{"formula": "amorphous titanium hafnium lanthanum oxide (Hf/(Ti+Hf+La) = 0.25, La/(Ti+Hf+La) = 0.25)", "xc": "r2SCAN+rVV10", "remark": "a learned potential made the glass", "density [g/cm³]": 5.95}
{"formula": "amorphous Ag14Te86", "xc": "r2SCAN+rVV10", "remark": "a learned potential made the glass", "density [g/cm³]": 6.33}
{"formula": "amorphous SiYAlMgON (27.4 at.% Si, 4.1 at.% Y, 3.7 at.% Al, 2.2 at.% Mg, 50 at.% O and 12.5 at.% N)", "xc": "r2SCAN+rVV10", "remark": "a learned potential made the glass", "density [g/cm³]": 3.02}
{"formula": "amorphous titanium bismuth oxide (Bi/(Ti+Bi) = 0.27)", "xc": "r2SCAN+rVV10", "remark": "a learned potential made the glass", "density [g/cm³]": 5.52}
{"formula": "amorphous Sn-Si-O (cation ratio Sn:Si = 73:27)", "xc": "r2SCAN+rVV10", "remark": "a learned potential made the glass", "density [g/cm³]": 5.264, "Young's modulus [GPa]": 97.654, "mean coordination of the cations": 5.271, "mean bond length [Å]": 1.968, "formation energy [eV/atom]": -2.018}
{"formula": "amorphous Fe56B31Sc13", "xc": "r2SCAN", "remark": "a learned potential made the glass", "density [g/cm³]": 6.06}
{"formula": "amorphous IGZO (In:Ga:Zn = 40:32:28)", "xc": "r2SCAN+rVV10", "remark": "a learned potential made the glass", "density [g/cm³]": 6.146, "Young's modulus [GPa]": 106.861, "mean coordination of the cations": 4.928, "mean bond length [Å]": 2.044, "formation energy [eV/atom]": -1.804}
{"formula": "amorphous silicon scandium oxide (Si₀.₉Sc₀.₁O₁.₉₅)", "xc": "a learned potential", "density [g/cm³]": 2.290, "number density [atoms/nm³]": 66.718, "mean coordination of the cations": 4.105}
{"formula": "amorphous Hf71Si23La6 oxide", "xc": "r2SCAN+rVV10", "remark": "a learned potential made the glass", "density [g/cm³]": 7.602, "Young's modulus [GPa]": 113.113, "mean coordination of the cations": 5.828, "mean bond length [Å]": 2.064, "formation energy [eV/atom]": -3.534}
{"formula": "amorphous hafnium tantalum silicon oxide (Ta/(Hf+Ta+Si) = 0.25, Si/(Hf+Ta+Si) = 0.22)", "xc": "r2SCAN+rVV10", "remark": "a learned potential made the glass", "density [g/cm³]": 7.29}
{"formula": "amorphous lanthanum hafnium strontium oxide (Hf/(La+Hf+Sr) = 0.28, Sr/(La+Hf+Sr) = 0.28)", "xc": "r2SCAN+rVV10", "remark": "a learned potential made the glass", "density [g/cm³]": 6.54}
{"formula": "amorphous aluminum silicon zirconium oxide (Si/(Al+Si+Zr) = 0.24, Zr/(Al+Si+Zr) = 0.18)", "xc": "r2SCAN+rVV10", "remark": "a learned potential made the glass", "density [g/cm³]": 3.444, "Young's modulus [GPa]": 125.981, "mean coordination of the cations": 4.762, "mean bond length [Å]": 1.855, "formation energy [eV/atom]": -3.211}